crystal, system, method, remark, result
an interstitial O at the 180° domain wall on (010) in polar orthorhombic (Pca21) Hf0.5Zr0.5O2, "with the tetragonal pattern kept and the polar layers in register, cations ordered in planes that alternate along c, charge -2, defect at (0, 0, 0.5) of the non-polar parent's cell, one defect per 53 Å² of wall", PBEsol on r²SCAN+rVV10 geometries, "not checked against measurements; the defect partly reverses its neighbours; the defect changes its form as the wall passes; a layer can be half reversed, so the wall's places are only nominal; the extra O can hold its layer partly reversed; the wall slides freely from some places; the wall is held partway through a step, so it depends on the defects' spacing; uncorrected for its images' field, which can attract the wall", E_b to the domain wall (positive if attractive) 0.072 eV
Sc_Al–Sc_Al pair at the 180° (10-10) domain wall in wurtzite AlN, "zigzag 180° wall of IDB* type, supercell charge 0, defect coordinates (0.333, 0.667, 0), (0.333, -0.333, 0) in the cell of the non-polar parent, A = 93 Å² per defect", r²SCAN+rVV10, not checked against measurements, E_b to the domain wall (positive if attractive) 0.099 eV; energy difference between the two domains (absolute value) 0.000 eV
Li in place of Al at the 180° domain wall on (11-20) in wurtzite AlN, "the armchair inversion boundary, charge -2, one defect per 107 Å² of wall", LDA on r²SCAN+rVV10 geometries, "not checked against measurements; uncorrected for its images' field, which can attract the wall", E_b to the domain wall (positive if attractive) 0.136 eV; energy difference between the two domains (absolute value) 0.000 eV
Y-doped 180° (010) domain wall (Y on the Hf site) in the polar orthorhombic Pca2_1 phase of Hf0.5Zr0.5O2, "with the tetragonal pattern kept and the polar layers in register, cations ordered in planes that alternate along c, at +1% biaxial strain across the polar axis, charge -1, defect at (0, 0, 0) of the non-polar parent's cell, one defect per 53 Å² of wall", HSE06 on r²SCAN+rVV10 geometries, "not checked against measurements; uncorrected for its images' field, which can attract the wall", E_b to the domain wall (positive if attractive) 0.004 eV; energy difference between the two domains (absolute value) 0.001 eV
niobium substituted for lithium at the 180° domain wall on the (11-20) plane of LiTaO3 (space group R3c), "Y wall, defect charged +4, at (0.25, 0.25, 0.25) of the rhombohedral cell of the unpolarized parent, 81 Å² of wall for each defect", HSE06 on r²SCAN+rVV10 geometries, "not checked against measurements; the periodic cell distorts the wall's potential step; uncorrected for its images' field, which can attract the wall", E_b to the domain wall (positive if attractive) 0.047 eV; energy difference between the two domains (absolute value) 0.000 eV
Lu replacing Al at the 180° (11-20) DW in wurtzite-phase AlN, "defect in the 0 charge state, armchair inversion domain wall, 1 defect/107 Å² of wall", r²SCAN on r²SCAN+rVV10 geometries, not checked against measurements, E_b to the domain wall (positive if attractive) 0.026 eV; energy difference between the two domains (absolute value) 0.000 eV
La-doped 180° (010) domain wall (La on the Zr site) in the polar orthorhombic Pca2_1 phase of ZrO2, "tetragonal mode preserved across the wall, polar layers in registry, charge state -1, defect at (0, 0, 0) in the nonpolar parent cell, one defect per 54 Å² of wall", r²SCAN+rVV10, "not checked against measurements; the wall slides freely from some places; uncorrected for its images' field, which can attract the wall", E_b to the domain wall (positive if attractive) 0.210 eV
vacancy of O at the head-to-tail 90° domain wall on (101) in tetragonal PbTiO3, "q = +2, defect site (0, 0.5, 0.5) in the nonpolar parent cell, 89 Å² of wall per defect", r²SCAN on r²SCAN+rVV10 geometries, "not checked against measurements; the periodic cell distorts the wall's potential step; uncorrected for its images' field, which can attract the wall", E_b to the domain wall (positive if attractive) 0.067 eV; energy difference between the two domains (absolute value) 0.264 eV
Sr in place of Hf paired with a vacancy of O at the 180° domain wall on (100) in polar orthorhombic (Pca21) HfO2, "with the tetragonal pattern reversed and the polar layers in register, charge 0, defect at (0, 0, 0) and (0.25, -0.25, 0.25) of the non-polar parent's cell, 3-fold O site, one defect per 51 Å² of wall", LDA on r²SCAN+rVV10 geometries, not checked against measurements; the wall slides freely from some places, E_b to the domain wall (positive if attractive) 1.193 eV
Sc_Ga–V_N complex at the 180° (10-10) domain wall in wurtzite GaN, "zigzag 180° wall of IDB* type, supercell charge +1, defect coordinates (0.333, 0.667, 0), (-0.333, 0.333, 0) in the cell of the non-polar parent, A = 99 Å² per defect", PBEsol on r²SCAN+rVV10 geometries, "not checked against measurements; uncorrected for its images' field, which can attract the wall", E_b to the domain wall (positive if attractive) 0.382 eV; energy difference between the two domains (absolute value) 0.000 eV
polar orthorhombic Pca2₁ HfO2 with an O vacancy at the 180° domain wall on (010), "locally Pbca, tetragonal mode reversed, no shift of the polar layers, q = +2, 4-coordinate O site, defect at (0.25, 0.25, 0.25) in the nonpolar parent cell, 53 Å² of wall per defect", r²SCAN+rVV10, "not checked against measurements; a lower form on the path isn't counted; uncorrected for its images' field, which can attract the wall", E_b to the domain wall (positive if attractive) -0.004 eV
N-doped 180° (010) domain wall (N on the O site) in the polar orthorhombic Pca2_1 phase of HfO2, "with the tetragonal pattern kept and the polar layers in register, at -1% biaxial strain across the polar axis, charge -1, defect at (0.25, 0.25, 0.25) of the non-polar parent's cell, 4-fold O site, one defect per 53 Å² of wall", HSE06 on r²SCAN+rVV10 geometries, "not checked against measurements; uncorrected for its images' field, which can attract the wall", E_b to the domain wall (positive if attractive) 0.005 eV; energy difference between the two domains (absolute value) 0.002 eV
Mg_Ga–Hf_Ga complex at a (10-10)-oriented 180° domain wall in wurtzite-phase GaN, "zigzag 180° wall of IDB* type, supercell charge 0, defect coordinates (0.333, 0.667, 0), (-0.667, -0.333, 0) in the cell of the non-polar parent, A = 99 Å² per defect", HSE06 on r²SCAN+rVV10 geometries, not checked against measurements, E_b to the domain wall (positive if attractive) 0.149 eV; energy difference between the two domains (absolute value) 0.000 eV
180° domain wall on (21-30) in wurtzite-type GaN containing a N vacancy, "IDB* inversion domain boundary, kinks every 2½ unit cells, wall step by motion of these kinks, defect charge +3, 1 defect per 87 Å² of wall", r²SCAN on r²SCAN+rVV10 geometries, "not checked against measurements; one structure has almost no gap; uncorrected for its images' field, which can attract the wall", E_b to the domain wall (positive if attractive) 0.441 eV; energy difference between the two domains (absolute value) 0.000 eV
vacancy of O at the 180° domain wall on (11-20) in R3c LiNbO3, "Y wall, defect charged +2, at (0.875, 0.25, 0.625) of the rhombohedral cell of the unpolarized parent, 82 Å² of wall for each defect", r²SCAN on r²SCAN+rVV10 geometries, "not checked against measurements; uncorrected for its images' field, which can attract the wall", E_b to the domain wall (positive if attractive) 0.144 eV; energy difference between the two domains (absolute value) 0.001 eV
paired Mg_Ga and O_N substituents at the 180° DW on (10-10) in wz-GaN, "zigzag 180° wall of IDB* type, supercell charge 0, defect coordinates (0.333, 0.667, 0), (-0.333, 0.333, 0) in the cell of the non-polar parent, A = 99 Å² per defect", r²SCAN+rVV10, not checked against measurements, E_b to the domain wall (positive if attractive) 0.302 eV; energy difference between the two domains (absolute value) 0.000 eV
Y in place of Hf paired with a vacancy of O at the 180° domain wall on (100) in polar orthorhombic (Pca21) HfO2, "with the tetragonal pattern reversed and the polar layers in register, charge +1, defect at (0, 0, 0) and (-0.25, -0.25, 0.25) of the non-polar parent's cell, 3-fold O site, one defect per 51 Å² of wall", LDA on r²SCAN+rVV10 geometries, "not checked against measurements; the wall slides freely from some places; the wall is held partway through a step, so it depends on the defects' spacing; uncorrected for its images' field, which can attract the wall", E_b to the domain wall (positive if attractive) 1.051 eV
Sc-doped 180° (010) domain wall (Sc on the Zr site) in the polar orthorhombic Pca2_1 phase of ZrO2, "tetragonal mode preserved across the wall, polar layers in registry, charge state -1, defect at (0, 0, 0) in the nonpolar parent cell, one defect per 54 Å² of wall", PBEsol on r²SCAN+rVV10 geometries, "not checked against measurements; the wall slides freely from some places; uncorrected for its images' field, which can attract the wall", E_b to the domain wall (positive if attractive) -0.001 eV
fluorine substituted for oxygen at the 180° domain wall on the (11-20) plane of LiNbO3 (space group R3c), "Y wall, defect charged +1, at (0.25, 0.625, 0.875) of the rhombohedral cell of the unpolarized parent, 82 Å² of wall for each defect", HSE06 on r²SCAN+rVV10 geometries, "not checked against measurements; uncorrected for its images' field, which can attract the wall", E_b to the domain wall (positive if attractive) -0.020 eV; energy difference between the two domains (absolute value) 0.017 eV
Mg-doped 180° (010) domain wall (Mg on the Hf site) in the polar orthorhombic Pca2_1 phase of Hf0.5Zr0.5O2, "same tetragonal pattern in both domains, no polar-layer offset, cation species alternating by plane along [001], defect charge -2, site (0, 0, 0) of the nonpolar parent cell, wall area per defect 53 Å²", HSE06 on r²SCAN+rVV10 geometries, "not checked against measurements; the wall slides freely from some places; uncorrected for its images' field, which can attract the wall", E_b to the domain wall (positive if attractive) 0.038 eV
a proton bound to N at the 180° domain wall on (21-30) in wurtzite GaN, "an IDB* with a kink every 2½ cells, whose step moves those kinks, charge +1, one defect per 87 Å² of wall", PBEsol on r²SCAN+rVV10 geometries, "not checked against measurements; uncorrected for its images' field, which can attract the wall", E_b to the domain wall (positive if attractive) 0.551 eV; energy difference between the two domains (absolute value) 0.000 eV
Co in place of Zn at the 180° domain wall on (21-30) in wurtzite ZnO, "an IDB* with a kink every 2½ cells, whose step moves those kinks, charge 0, one defect per 89 Å² of wall", r²SCAN on r²SCAN+rVV10 geometries, not checked against measurements, E_b to the domain wall (positive if attractive) 0.009 eV; energy difference between the two domains (absolute value) 0.000 eV
a vacancy of O at the 180° domain wall on (100) in tetragonal BaTiO3, "with a and b clamped to SrTiO3, charge +2, defect at (0, 0.5, 0.5) of the non-polar parent's cell, one defect per 65 Å² of wall", r²SCAN+rVV10, "not checked against measurements; uncorrected for its images' field, which can attract the wall", E_b to the domain wall (positive if attractive) 0.040 eV; energy difference between the two domains (absolute value) 0.000 eV
N-doped 180° (010) domain wall (N on the O site) in the polar orthorhombic Pca2_1 phase of Hf0.5Zr0.5O2, "tetragonal pattern: kept, polar layers: in register, cation order: alternating planes along c, defect charge: -1, position in nonpolar parent cell: (0.25, 0.75, 0.25), O site coordination: 3, wall area per defect: 53 Å²", HSE06 on r²SCAN+rVV10 geometries, "not checked against measurements; the wall slides freely from some places; the wall is held partway through a step, so it depends on the defects' spacing; uncorrected for its images' field, which can attract the wall", E_b to the domain wall (positive if attractive) 0.249 eV